Task: estimate the HSEsol result for a NbSbZr(100) slab [Pnma, no. 62] (14.7 Å film).
Answer: density of states within about 0.2 eV of the Fermi energy 0.499 states/eV per atom

Task: estimate the HSE12s+SOC result for an Ag3Pt(100) slab [I4/mmm, no. 139] (8.1 Å film).
Answer: density of states within about 0.2 eV of the Fermi energy 0.246 states/eV per atom

Q: What does r2SCAN+D3(BJ) give for a neutral Ta vacancy (site 2 of 2) in Ta2WVS8 [Pmm2] (24-atom cell, from the pure elements) (remark: doubtful: it includes the strain energy of another functional's geometry)?
A: The energy of formation is 6.0 eV.

Q: What does PET-OMat-S (machine-learned potential) give for a CuGeSr(11-20) slab [P6_3/mmc, no. 194] (6.2 Å film)?
A: The E_surf is 0.8 J m-2.